First-principles data

When the reaction Sn* + 4 F* + 4 Zn(C2H5)2(g) → Sn vacancy + Sn(C2H5)4(g) + 4 ZnF(C2H5)(g) at a top Sn atom (originally bonded to 5 O and 1 F) on fluorinated rutile SnO2(110), with 9.3 F per nm² (1.29 nm² cell) is calculated with r2SCAN+rVV10 (remark: this method missed its lab check on which materials etch; sensitive to the slab's thickness), the overall reaction energy, normalized per atom removed is 4.17 eV.